Calculated properties

At the r²SCAN level, NaLiSn4Cl10 (space group I422, tetragonal) (at 6 GPa) shows a ΔV/V of -17.73 %.

According to HSE06+D3, InGa7Se5S3 (space group P3m1, trigonal) (at 4.5 GPa) has a ΔV/V of -10.98 %.